Computed values

HISS+SOC run on TiS (titanium(II) sulfide) [P-6m2] (remark: without LO-TO splitting) finished: ω_max(Γ) = 405 cm-1